Computed values

alpha-Al2O3, palladium replacing aluminum by HSE06 → distance from the Pd atom to its nearest neighbour, O (charge +1) 1.96 Å, displacement of the Pd atom from the lattice site (charge +1) 0.09 Å, distance from the Pd atom to its nearest neighbour, O (charge 0) 1.97 Å, displacement of the Pd atom from the lattice site (charge 0) 0.03 Å, distance from the Pd atom to its nearest neighbour, O (charge -1) 2.06 Å, displacement of the Pd atom from the lattice site (charge -1) 0.05 Å
HfO2 (space group Pca2_1), palladium replacing hafnium by DD-RSH-CAM → distance from the Pd atom to its nearest neighbour, O (charge +2) 1.90 Å, displacement of the Pd atom from the lattice site (charge +2) 0.51 Å, distance from the Pd atom to its nearest neighbour, O (charge +1) 1.93 Å, displacement of the Pd atom from the lattice site (charge +1) 0.39 Å, distance from the Pd atom to its nearest neighbour, O (charge 0) 1.94 Å, displacement of the Pd atom from the lattice site (charge 0) 0.33 Å